compound	method	remark	result
amorphous As27Ge18Sb13Te34.4Se7.6	a learned potential	-	volumetric mass density 5.262 g/cm³; number density (ρN) 31.99 atoms/nm³; average CN 2.914
a-Al₂O₃-P₂O₅-SiO₂-B₂O₃ (molar ratio 24.8:20:40:15.2)	r²SCAN+rVV10	a learned potential made the glass	volumetric mass density 2.329 g/cm³; E 61.3 GPa; mean coordination of the cations 3.88; mean bond length 1.604 Å; ΔE_form -2.80 eV per atom
a-SnO₂-ZnO-SiO₂-In₂O₃ (molar ratio 73.8:13.3:10.3:2.6)	r²SCAN+rVV10	a learned potential made the glass	volumetric mass density 6.012 g/cm³; E 113 GPa; mean coordination of the cations 5.44; mean bond length 2.032 Å; ΔE_form -1.83 eV per atom
amorphous Al43Si38Zr10B9 oxynitride with 16% N	r²SCAN+rVV10	a learned potential made the glass	volumetric mass density 3.043 g/cm³; E 116 GPa; mean coordination of the cations 4.32; mean bond length 1.778 Å; ΔE_form -2.73 eV per atom
a-HfO₂-Y₂O₃-SrO (molar ratio 79.1:13:7.9)	r²SCAN+rVV10	a learned potential made the glass	volumetric mass density 8.214 g/cm³; E 127 GPa; mean coordination of the cations 6.48; mean bond length 2.197 Å; ΔE_form -3.75 eV per atom
amorphous Fe₅₆Nb₁₆Si₁₆P₁₂ alloy	DFT-r2SCAN	a learned potential made the glass	volumetric mass density 7.017 g/cm³; mean coordination number (MCN) 11.9; mean bond length 2.622 Å; ΔE_form -0.197 eV per atom
a-Al₀.₅₂La₀.₂₈Hf₀.₂O₀.₈₉N₀.₄₈	r²SCAN+rVV10	a learned potential made the glass	volumetric mass density 5.754 g/cm³; E 135 GPa; mean coordination of the cations 5.22; mean bond length 2.156 Å; ΔE_form -2.76 eV per atom
amorphous Fe52Co24P24	DFT-r2SCAN	a learned potential made the glass	volumetric mass density 7.317 g/cm³; mean coordination number (MCN) 12.0; mean bond length 2.533 Å; ΔE_form -0.163 eV per atom